We ran HSE on rhombohedral WTeO₆ (#148) and found that its computed least direct gap is 3.81 eV, its density is 6.82 g/cm³ and its energy above competing phases is 27 meV/atom.

When trigonal Re₂B₃ (#164) is calculated with GGA-PBEsol, the shear modulus is 271 GPa and the Young's modulus is 650 GPa.

We ran GW (G₀W₀@r2SCAN) on cubic MgC₂N₂ (#215) and found that its computed band gap is 11.2 eV.

When tetragonal AlFe₃N₄ (114) (#115) is calculated with r²SCAN, the surface energy is 1.9 J/m2.

When tetragonal Ru₆Dy₂CsGe₄As₂ (#139) is calculated with r²SCAN, the mean surface energy of the equilibrium shape is 0.71 J/m², the share of the equilibrium shape on its main form of face is 68 %, the flatness of the equilibrium shape is 4.56, the elongation of the equilibrium shape is 1, the sphericity of the equilibrium shape is 0.65 and the formation energy of a 5 nm particle is -0.484 eV per atom.

We ran r2SCAN+rVV10 on Sc4Se3S3 (P21/m) and found that its mean surface energy of the equilibrium shape is 0.53 J/m², its share of the equilibrium shape on its main form of face is 43 %, its flatness of the equilibrium shape is 1.96, its elongation of the equilibrium shape is 1.15, its sphericity of the equilibrium shape is 0.83 and its formation energy of a 5 nm particle is -1.914 eV per atom.

When rhombohedral ScYSb₂ (#166) is calculated with r2SCAN+rVV10, the computed band gap is 0.0 eV.

When LiCaYMoO6 (Pc) is calculated with HSE, the computed least direct gap is 4.05 eV and the computed band gap with spin-orbit coupling is 3.96 eV.

When triclinic MoBi₂₃As₈Te₂₃Se (100) (#1) is calculated with r2SCAN+rVV10, the surface energy is 0.4 J/m2.

When ZrPt5Al (P4/mmm) is calculated with GGA-PBEsol, the mean energy of a set of vacancies is 1.91 eV.

We ran r²SCAN on orthorhombic Mn₂Cr₂SiB₄ (#71) (element: Si) and found that its surface energy of the lowest termination of the easiest face is 1.95 J/m², its work function of the lowest termination of the easiest face is 4.80 eV and its share of Si in the easiest face as seen from above is 47 %.

When the (011) surface of Cu15Cd8InSi8Te8S24 (P1) is calculated with r²SCAN, the surface energy is 0.3 J/m2.